At the r²SCAN level, EuFeCoP2 [I-4m2] shows a density of electronic states g(E) within roughly 0.2 eV on either side of the Fermi level of 0.524 states/eV per atom, a spin polarization P close to the Fermi level of 23.97 % and a max. atomic spin moment ms of 6.833 μ_B. At the WC level, ScCuSn [P63mc] shows a density of electronic states g(E) within roughly 0.2 eV on either side of the Fermi level of 0.203 states/eV per atom.